DFT results

Within r²SCAN, ordered GeS₀.₂Te₀.₈ [Cm, monoclinic] is found to have a hole effective mass mh* harmonically averaged over directions of 0.270 m0.